According to DFT-r2SCAN, a (110)-oriented surface of CdSn3Te4 in P4/mmm (9.3 Å thick film) (remark: doubtful) has a work function of 4.09 eV.
According to vdW-DF, a (110)-oriented surface of Cu4Pt5W in P4/mmm (7.8 Å thick film) has a work function of 5.04 eV.
At the DFT-r2SCAN level, a (001)-oriented surface of NbW in P4/nmm (6.5 Å thick film) shows a work function of 3.92 eV.
According to DFT-r2SCAN, a (010)-oriented surface of Al2Ca3Ga4 in C2/m (8.8 Å thick film) has a work function of 3.86 eV.
According to DFT-PBEsol, the (0001) surface of Ni3Ge2 in R-3m (6.1 Å film) has a work function of 4.78 eV.
At the DFT (LDA) level, an As dopant on a Ge site in a sheet of GeSbTe3 (25% As substitution) (remark: doubtful) shows a work function of 4.96 eV.
According to DFT-PBEsol, a (10-10)-oriented surface of Al3Nb2Pt in P6_3/mmc (4.5 Å thick film) has a work function of 4.21 eV.
According to rMS-RPBEl, the (110) surface of TaNbWMo in F-43m (6.8 Å film) has a work function of 4.57 eV.
According to DFT-HSE06, the (110) surface of MoPtPdNi in P4mm (3.8 Å film) has a work function of 4.76 eV.
At the DFT-r2SCAN level, a (10-10)-oriented surface of CuMg3Si2Y3 in P-62m (18.5 Å thick film) shows a work function of 2.98 eV.
At the DFT-PBEsol level, a (10-10)-oriented surface of Al3NbRu6Ti2 in P-3m1 (7.4 Å thick film) shows a work function of 4.23 eV.
According to DFT-r2SCAN, the (11-20) surface of HfSi2 in P6222 (10.6 Å film) has a work function of 3.44 eV. When HfSi2 (Cmcm) is measured, the work function is 4.51 eV (298 K).
According to r2SCAN+SOC, a (100)-oriented surface of AgAl3 in P4/nmm (12.9 Å thick film) has a work function of 4.15 eV.
According to BEEF-vdW, a film with its surfaces parallel to the (11-20) planes of Ag2LaZn (≈11-Å-thick layer with the outermost Ag substituted by Au, indices in the ordered crystal's lattice basis) has a work function of 3.82 eV.
At the AM05 level, the (001) surface of LaFeAl4 in Pmma (13.8 Å film) shows a work function of 2.59 eV.
According to DFT-HSE06, a (10-11)-oriented surface of Sn4Ti7 in R-3m (9.5 Å thick film) has a work function of 3.76 eV.
At the HSE12s level, a film with its surfaces parallel to the (100) planes of Sc5Se4Si (around 9 Å thick, {310} surface in the parent cubic setting, substitutional S on the outermost Se sites) (remark: doubtful) shows a work function of 2.81 eV.
According to DFT-PBEsol, a (001)-oriented surface of magnesium tetraboride in Pnma (11.1 Å thick film) (remark: doubtful) has a work function of 3.86 eV.
According to SOGGA, the (11-20) surface of ScAu2AgGa2 in P-3m1 (4.4 Å film) has a work function of 4.41 eV.
According to DFT-HSE06, the (100) surface of CaNiSb2 in P4/nmm (6.5 Å film) has a work function of 3.78 eV.
At the HSE12 level, a film with its surfaces parallel to the (0001) planes of Ni2Sn3 (thickness ≈ 11 Å) shows a work function of 3.99 eV.
According to DFT (LDA), a (100)-oriented surface of CoRhSi2Sr in I-4m2 (6.0 Å thick film) has a work function of 3.90 eV.
According to DFT (LDA), the (100) surface of CoNi3 in Imm2 (6.1 Å film) has a work function of 4.40 eV.
According to DFT-PBEsol, a (100)-oriented surface of Ge3LaNi in I4mm (8.7 Å thick film) has a work function of 3.83 eV.
According to optB88-vdW, a (11-20)-oriented surface of C2MoTaV in R3m (9.1 Å thick film) has a work function of 4.20 eV.
According to DFT-r2SCAN, a (010)-oriented surface of CuInY4 in P2_1/m (13.9 Å thick film) has a work function of 2.68 eV.
According to SCAN+rVV10, a (10-10)-oriented surface of Ag6CaSr2 in P6/mmm (7.1 Å thick film) (remark: doubtful) has a work function of 3.46 eV.
At the DFT (LDA) level, a (100)-oriented surface of AlAs3B2 in I-4m2 (8.9 Å thick film) shows a work function of 4.92 eV.
At the DFT-HSE06 level, the (110) surface of V3SiC in Cmcm (11.5 Å film) shows a work function of 3.62 eV.
At the r2SCAN+rVV10 level, a (001)-oriented surface of CoTi in Cmcm (4.0 Å thick film) shows a work function of 4.15 eV.
According to DFT-HSE06, a (10-10)-oriented surface of Mn3PtRh2 in P-3m1 (11.1 Å thick film) has a work function of 4.18 eV.
At the DFT-PBEsol level, the (001) surface of CuPtSb in Cmce (12.9 Å film) shows a work function of 4.74 eV.